Computed values

Crystal & Case & Method & Remark & Result \\
\hline
bulk ZnO (P63mc) in which bismuth occupies 2.78% of the zinc positions (impurity density 1.2×10²¹ cm⁻³) & periodic array of neutral dopants, at the undoped r2SCAN lattice, no spin-orbit coupling & HSE06 on r2SCAN geometries & this method missed its lab check & Fermi level above the valence band edge 3.673 eV; rise of the absorption edge 1.304 eV; optical effective mass of the electrons 0.486 m_e; unscreened plasma energy 1.83 eV \\
GaP (F-43m) at a substitutional Sn doping level of 3.9×10²⁰ cm⁻³ (Ga-site dopant fraction x = 1.56%) & periodic array of neutral dopants, at the undoped r2SCAN lattice, no spin-orbit coupling & LAK on r2SCAN geometries & the same calculation in HSE06 missed its lab check; the sampled k-points may miss some valleys & Fermi level above the valence band edge 2.353 eV; optical effective mass of the electrons 0.420 m_e; unscreened plasma energy 1.13 eV \\
InSb (F-43m) with Te on 3.12% of the Sb sites (4.5×10²⁰ cm⁻³) & periodic array of neutral dopants, at the undoped r2SCAN+rVV10 lattice, no spin-orbit coupling & LAK on r2SCAN geometries & the same calculation in HSE06 missed its lab check; the sampled k-points may miss some valleys & Fermi level above the valence band edge 1.204 eV; rise of the absorption edge 0.934 eV; optical effective mass of the electrons 0.190 m_e; unscreened plasma energy 1.81 eV \\
rutile GeO$_{2}$ (P42/mnm) with a 6.25% Sb fraction on the Ge sublattice (2.2×10²¹ cm⁻³) & periodic array of neutral dopants, at the undoped r2SCAN lattice, no spin-orbit coupling & LAK on r2SCAN geometries & the same calculation in HSE06 missed its lab check & Fermi level above the valence band edge 4.280 eV; rise of the absorption edge 1.715 eV; optical effective mass of the electrons 0.559 m_e; unscreened plasma energy 2.35 eV \\
AlP (F-43m) with Sn on 3.12% of the Al sites (7.6×10²⁰ cm⁻³) & periodic array of neutral dopants, at the undoped r2SCAN lattice, no spin-orbit coupling & HSE06 on r2SCAN geometries & this method missed its lab check & Fermi level above the valence band edge 2.601 eV; optical effective mass of the electrons 0.415 m_e; unscreened plasma energy 1.59 eV \\
CdTe (F-43m) with Al on 3.12% of the Cd sites (4.5×10²⁰ cm⁻³) & periodic array of neutral dopants, at the undoped r2SCAN+rVV10 lattice, no spin-orbit coupling & LAK on r2SCAN geometries & the same calculation in HSE06 missed its lab check; the sampled k-points may miss some valleys & Fermi level above the valence band edge 2.335 eV; rise of the absorption edge 1.037 eV; optical effective mass of the electrons 0.368 m_e; unscreened plasma energy 1.30 eV \\
InGaZnO$_{4}$:Br (R3m, 2.78% substitution on the O site, [Br] = 1.4×10²¹ cm⁻³) & crystal with Ga and Zn in separate layers, periodic array of neutral dopants, site beside 1 Ga and 3 Zn, at the undoped r2SCAN lattice, site symmetry m, no spin-orbit coupling & HSE06 on r2SCAN geometries & this method missed its lab check & Fermi level above the valence band edge 4.348 eV; rise of the absorption edge 1.365 eV; optical effective mass of the electrons 0.442 m_e; unscreened plasma energy 2.06 eV \\
GaP (F-43m) with Te on 3.12% of the P sites (7.7×10²⁰ cm⁻³) & periodic array of neutral dopants, at the undoped r2SCAN lattice, no spin-orbit coupling & LAK on r2SCAN geometries & the same calculation in HSE06 missed its lab check; the sampled k-points may miss some valleys & Fermi level above the valence band edge 2.420 eV; optical effective mass of the electrons 0.441 m_e; unscreened plasma energy 1.55 eV \\
rhombohedral (R3m) InGaZnO$_{4}$ in which 4% of the Zn is replaced by Si ([Si] = 4.9×10²⁰ cm⁻³) & crystal with Ga and Zn in separate layers, periodic array of neutral dopants, at the undoped r2SCAN lattice, site symmetry m, no spin-orbit coupling & LAK on r2SCAN geometries & the same calculation in HSE06 missed its lab check & Fermi level above the valence band edge 3.047 eV; rise of the absorption edge 1.079 eV; optical effective mass of the electrons 0.421 m_e; unscreened plasma energy 1.79 eV \\
F-43m phase of BP with C-for-B substitution at 6.25% of the B positions (doping level 2.7×10²¹ cm⁻³) & periodic array of neutral dopants, at the undoped r2SCAN lattice, no spin-orbit coupling & LAK on r2SCAN geometries & the same calculation in HSE06 missed its lab check; the Fermi level is uncertain & Fermi level above the valence band edge 2.127 eV \\
α-Ga2O3 (R-3c) with Si on 1.56% of the Ga sites (6.5×10²⁰ cm⁻³) & periodic array of neutral dopants, at the undoped r2SCAN lattice, no spin-orbit coupling & TASK on r2SCAN geometries & the same calculation in HSE06 missed its lab check & Fermi level above the valence band edge 5.356 eV; optical effective mass of the electrons 0.389 m_e; unscreened plasma energy 1.52 eV \\
ZnTe (F-43m) at a substitutional Br doping level of 2.8×10²⁰ cm⁻³ (Te-site dopant fraction x = 1.56%) & periodic array of neutral dopants, at the undoped r2SCAN+rVV10 lattice, no spin-orbit coupling & LAK on r2SCAN geometries & the same calculation in HSE06 missed its lab check; the Fermi level is uncertain; the sampled k-points may miss some valleys & Fermi level above the valence band edge 2.518 eV; rise of the absorption edge 0.424 eV \\
SnO2 (P42/mnm) with I on 3.12% of the O sites (1.7×10²¹ cm⁻³) & periodic array of neutral dopants, at the undoped r2SCAN lattice, site symmetry m, no spin-orbit coupling & TASK on r2SCAN geometries & the same calculation in HSE06 missed its lab check; the host is distorted throughout the cell; another form is close in energy, and other methods may prefer it; the Fermi level is uncertain & Fermi level above the valence band edge 4.266 eV; rise of the absorption edge 1.850 eV \\
BAs (F-43m) at a substitutional Ge doping level of 5.7×10²⁰ cm⁻³ (B-site dopant fraction x = 1.56%) & periodic array of neutral dopants, at the undoped r2SCAN lattice, no spin-orbit coupling & HSE06 on r2SCAN geometries & this method missed its lab check & Fermi level above the valence band edge 1.935 eV; optical effective mass of the electrons 0.327 m_e; unscreened plasma energy 1.55 eV \\
CdTe (F-43m) at a substitutional Br doping level of 4.5×10²⁰ cm⁻³ (Te-site dopant fraction x = 3.12%) & periodic array of neutral dopants, at the undoped r2SCAN+rVV10 lattice, no spin-orbit coupling & r2SCAN & the same calculation in HSE06 missed its lab check; the Fermi level is uncertain; the sampled k-points may miss some valleys & Fermi level above the valence band edge 2.125 eV; rise of the absorption edge 1.023 eV \\
α-Ga2O3 (R-3c) with Sn on 6.25% of the Ga sites (2.6×10²¹ cm⁻³) & periodic array of neutral dopants, at the undoped r2SCAN lattice, no spin-orbit coupling & HSE06 on r2SCAN geometries & this method missed its lab check & Fermi level above the valence band edge 6.052 eV; optical effective mass of the electrons 0.504 m_e; unscreened plasma energy 2.66 eV \\
ZnSe (F-43m) at a substitutional Br doping level of 6.9×10²⁰ cm⁻³ (Se-site dopant fraction x = 3.12%) & periodic array of neutral dopants, at the undoped r2SCAN lattice, no spin-orbit coupling & LAK on r2SCAN geometries & the same calculation in HSE06 missed its lab check; the sampled k-points may miss some valleys & Fermi level above the valence band edge 3.368 eV; rise of the absorption edge 1.169 eV; optical effective mass of the electrons 0.407 m_e; unscreened plasma energy 1.53 eV \\
F-43m phase of BP with Se-for-P substitution at 6.25% of the P positions (doping level 2.7×10²¹ cm⁻³) & periodic array of neutral dopants, at the undoped r2SCAN lattice, no spin-orbit coupling & LAK on r2SCAN geometries & the same calculation in HSE06 missed its lab check & Fermi level above the valence band edge 2.183 eV; optical effective mass of the electrons 0.461 m_e; unscreened plasma energy 2.83 eV \\
cubic ZnS (F-43m) with I on 3.12% of the S sites (8.0×10²⁰ cm⁻³) & periodic array of neutral dopants, at the undoped r2SCAN lattice, no spin-orbit coupling & HSE06 on r2SCAN geometries & this method missed its lab check; the sampled k-points may miss some valleys & Fermi level above the valence band edge 4.296 eV; rise of the absorption edge 1.040 eV; optical effective mass of the electrons 0.417 m_e; unscreened plasma energy 1.62 eV \\
F-43m phase of GaSb with Se-for-Sb substitution at 6.25% of the Sb positions (doping level 1.1×10²¹ cm⁻³) & periodic array of neutral dopants, at the undoped r2SCAN+rVV10 lattice, no spin-orbit coupling & LAK on r2SCAN geometries & the same calculation in HSE06 missed its lab check; the Fermi level is uncertain; the sampled k-points may miss some valleys & Fermi level above the valence band edge 1.239 eV; rise of the absorption edge 0.533 eV \\
cubic SrTiO3 (Pm-3m) with F on 2.08% of the O sites (1.0×10²¹ cm⁻³) & periodic array of neutral dopants, at the undoped r2SCAN lattice, no spin-orbit coupling & HSE06 on r2SCAN geometries & this method missed its lab check; forms that distort the whole host were lower & Fermi level above the valence band edge 3.589 eV; optical effective mass of the electrons 0.696 m_e; unscreened plasma energy 1.44 eV \\
P-4m2 InAlP$_{2}$ doped with 1.4×10^21 cm^-3 Te on P sites (6.25% substitution) & ordered alloy, periodic array of neutral dopants, at the undoped r2SCAN lattice, no spin-orbit coupling & LAK on r2SCAN geometries & the same calculation in HSE06 missed its lab check; the sampled k-points may miss some valleys & Fermi level above the valence band edge 2.618 eV; optical effective mass of the electrons 0.476 m_e; unscreened plasma energy 1.99 eV \\
GaP (F-43m) with Si on 6.25% of the Ga sites (1.5×10²¹ cm⁻³) & periodic array of neutral dopants, at the undoped r2SCAN lattice, no spin-orbit coupling & r2SCAN & the same calculation in HSE06 missed its lab check; the sampled k-points may miss some valleys & Fermi level above the valence band edge 2.091 eV; optical effective mass of the electrons 0.407 m_e; unscreened plasma energy 2.29 eV \\